Task: estimate the transition-state theory on r2SCAN+rVV10 result for bis(cyclopentadienyl)cobalt adsorbed on a full inhibitor layer of bis(dimethylamino)dimethylsilane (bound by SiMe2(NMe2)2 + H* → SiC4H12N* + C2H7N; 2.1 per nm²), less one molecule per cell, on amorphous SiO$_{2}$ with 4.1×10¹⁴ OH/cm² (1.45 nm² periodic slab, gas held at 10 Pa) (remark: not checked against measurements; one patch of a glass that a learned potential made; the reference layer relaxed to a lower form; the slab has a lower form; with estimated vibrations).
Answer: log10(equilibrium coverage) of the molecularly adsorbed species at 250 °C, as a fraction of sites and with reactions neglected -6.6

Q: What does transition-state theory on rev-vdW-DF2//r2SCAN+rVV10 give for HfI4 adsorbed on a full inhibitor layer of butanal (bound by butanal → C4H7O* + ½ H2; 4.0 per nm²) on W (110), bare (1.48 nm² periodic slab, gas held at 10 Pa) (remark: not checked against measurements; with estimated vibrations)?
A: The log10(equilibrium coverage) of the molecularly adsorbed species at 250 °C, as a fraction of sites and with reactions neglected is -11.7.

Q: What does transition-state theory on r2SCAN+rVV10 give for tricarbonyl(trimethylenemethane)ruthenium adsorbed on a full inhibitor layer of butylphosphonic acid (bound by BuPO3H2 → PC4H10O3* + ½ H2; 5.6 per nm²), less one molecule per cell, on clean TiN(100) (1.78 nm² periodic slab, gas held at 10 Pa) (remark: not checked against measurements; with estimated vibrations)?
A: The log10(equilibrium coverage) of the molecularly adsorbed species at 250 °C, as a fraction of sites and with reactions neglected is -9.3.

Task: estimate the transition-state theory on r2SCAN+rVV10 result for (cyclopentadienyl)tris(dimethylamido)hafnium adsorbed on a full inhibitor layer of acetic acid (bound by AcOH → C2H3O2* + ½ H2; 7.6 per nm²), less one molecule per cell, on Ru (0001), bare (1.57 nm² periodic slab, gas held at 10 Pa) (remark: not checked against measurements; with estimated vibrations).
Answer: log10(equilibrium coverage) of the molecularly adsorbed species at 250 °C, as a fraction of sites and with reactions neglected -9.8

Q: What does transition-state theory on rev-vdW-DF2//r2SCAN+rVV10 give for Mo(CO)6 adsorbed on a full inhibitor layer of 2,2,6,6-tetramethyl-3,5-heptanedione (enol) (bound by Hthd + NH2* → C11H19O2* + NH3; 1.7 per nm²), less one molecule per cell, on amorphous Si$_{3}$N$_{4}$ film surface with NH$_{2}$ and NH site densities of 4.3 and 4.3 nm⁻², respectively (1.16 nm² periodic slab, gas held at 10 Pa) (remark: not checked against measurements; one patch of a glass that a learned potential made; the reference layer relaxed to a lower form; the slab has a lower form; with estimated vibrations)?
A: The log10(equilibrium coverage) of the molecularly adsorbed species at 250 °C, as a fraction of sites and with reactions neglected is -8.4.

Q: What does transition-state theory on rev-vdW-DF2//r2SCAN+rVV10 give for PCl3 adsorbed on bare (100)-oriented Ge surface reconstructed into a p(2×2) pattern of tilted dimers (1.28 nm² periodic slab, gas held at 10 Pa) (remark: this method missed its lab check on desorption)?
A: The log10(equilibrium coverage) of the molecularly adsorbed species at 250 °C, as a fraction of sites and with reactions neglected is -6.6.

Q: What does transition-state theory on r2SCAN+rVV10 give for aniline adsorbed on amorphous TiO2 with 4.1 OH per nm² (1.46 nm² cell, gas at 10 Pa) (remark: not checked against measurements; one patch of a glass that a learned potential made)?
A: The log10(equilibrium coverage) of the molecularly adsorbed species at 250 °C, as a fraction of sites and with reactions neglected is -2.2.

Q: What does transition-state theory on r2SCAN+rVV10 give for MoCl5 adsorbed on a full inhibitor layer of (dimethylamino)trimethylsilane (bound by SiMe3(NMe2) → SiC3H9* + C2H6N*; 0.8 per nm²) on pristine amorphous HfO$_{2}$ (1.19 nm² periodic slab, gas held at 10 Pa) (remark: not checked against measurements; one patch of a glass that a learned potential made; with estimated vibrations)?
A: The log10(equilibrium coverage) of the molecularly adsorbed species at 400 °C, as a fraction of sites and with reactions neglected is 0.0.

Task: estimate the transition-state theory on rev-vdW-DF2//r2SCAN+rVV10 result for MoO2Cl2 adsorbed on a full inhibitor layer of butyltrihydroxysilane (bound by Si(nBu)(OH)3 + OH* → SiC4H11O3* + H2O; 3.6 per nm²), less one molecule per cell, on amorphous Al$_{2}$O$_{3}$ with 7.2×10¹⁴ OH/cm² (1.11 nm² periodic slab, gas held at 10 Pa) (remark: not checked against measurements; one patch of a glass that a learned potential made; the reference layer relaxed to a lower form; the slab has a lower form; with estimated vibrations).
Answer: log10(equilibrium coverage) of the molecularly adsorbed species at 400 °C, as a fraction of sites and with reactions neglected -8.0

Task: estimate the transition-state theory on r2SCAN+rVV10 result for MoCl5 adsorbed on a full inhibitor layer of 1,2,4-triazole (bound by triazole → C2H3N3*; 2.6 per nm²), less one molecule per cell, on bare Mo(110) (1.54 nm² cell, gas at 10 Pa) (remark: not checked against measurements; with estimated vibrations).
Answer: log10(equilibrium coverage) of the molecularly adsorbed species at 400 °C, as a fraction of sites and with reactions neglected 0.0

Task: estimate the transition-state theory on r2SCAN+rVV10 result for bis(tert-butylimido)bis(dimethylamido)molybdenum adsorbed on clean (001) surface of C54-TiSi$_{2}$ (1.57 nm² periodic slab, gas held at 10 Pa) (remark: not checked against measurements; includes a rearrangement of the surface; the adsorbed molecule has a nearly broken bond; the slab has a lower form).
Answer: log10(equilibrium coverage) of the molecularly adsorbed species at 250 °C, as a fraction of sites and with reactions neglected 0.0

Q: What does transition-state theory on r2SCAN+rVV10 give for pyridine adsorbed on amorphous WO$_{3}$ with 4.1 OH/nm² (model of the native oxide on W) (1.46 nm² periodic slab, gas held at 10 Pa) (remark: not checked against measurements; one patch of a glass that a learned potential made)?
A: The log10(equilibrium coverage) of the molecularly adsorbed species at 250 °C, as a fraction of sites and with reactions neglected is -2.5.

Task: estimate the transition-state theory on optB88-vdW//r2SCAN+rVV10 result for H2 adsorbed on amorphous Ta$_{2}$O$_{5}$ at a coverage of 4.7 OH/nm² after conversion of one O-H* site to O-Ru(CO)$_{3}$(tmm·H)* by Ru(tmm)(CO)$_{3}$ with no gaseous byproduct (1.27 nm² periodic slab, gas held at 10 Pa) (remark: not checked against measurements; one patch of a glass that a learned potential made; the slab has a lower form).
Answer: log10(equilibrium coverage) of the molecularly adsorbed species at 250 °C, as a fraction of sites and with reactions neglected -5.4

Q: What does transition-state theory on r2SCAN+rVV10 give for bis(2,4-dimethylpentadienyl)ruthenium adsorbed on bare cubic TaN(100), distorted (1.54 nm² periodic slab, gas held at 10 Pa) (remark: not checked against measurements; includes a rearrangement of the surface; its electronic state is in doubt; the adsorbed molecule has a nearly broken bond; the ideal slab's distortion is peculiar to this cell)?
A: The log10(equilibrium coverage) of the molecularly adsorbed species at 250 °C, as a fraction of sites and with reactions neglected is 0.0.

Task: estimate the transition-state theory on r2SCAN+rVV10 result for tetrakis(dimethylamido)hafnium adsorbed on a full inhibitor layer of aniline (bound by aniline + OH* → C6H6N* + H2O; 3.6 per nm²) on native oxide of Co metal (wurtzite CoO(0001) model, 5.7 bridging OH groups per nm²) (1.40 nm² periodic slab, gas held at 10 Pa) (remark: not checked against measurements; with estimated vibrations).
Answer: log10(equilibrium coverage) of the molecularly adsorbed species at 250 °C, as a fraction of sites and with reactions neglected -8.3

Task: estimate the transition-state theory on optB88-vdW//r2SCAN+rVV10 result for bis(cyclopentadienyl)cobalt adsorbed on a full inhibitor layer of (dimethylamino)trimethylsilane (bound by SiMe3(NMe2) → SiC5H14N* + ½ H2; 2.0 per nm²), less one molecule per cell, on Co (0001), bare (1.47 nm² periodic slab, gas held at 10 Pa) (remark: not checked against measurements; with estimated vibrations).
Answer: log10(equilibrium coverage) of the molecularly adsorbed species at 250 °C, as a fraction of sites and with reactions neglected -0.4